- orthorhombic OsCsO3N (space group Pnma): r²SCAN electrons per atom (filled shells, N 2p) 3.6, band centre from the valence band top (filled shells, N 2p) -1.37 eV